Bi-decorated bcc Mo Σ3(110) twist GB, substituting on the most open Mo site, one solute atom per 0.84 nm² / DFT (r2SCAN) (remark: this method missed its lab check) / segregation energy ΔE_seg from a bulk Mo substitutional site (negative if bound): -0.24 eV